First-principles data

## single-atom Pb on monolayer h-BN
r2SCAN+rVV10 results
nearest-neighbour distance to N at the preferred adsorption site: 2.76 Å
adatom z coordinate at its ground-state site, with the clean surface's topmost atom at z = 0: 2.91 Å
q_Bader at the most stable adsorption site: 0.03 e
magnitude of the adatom's Hirshfeld magnetic moment (spin only) at the lowest-energy site: 1.70 μB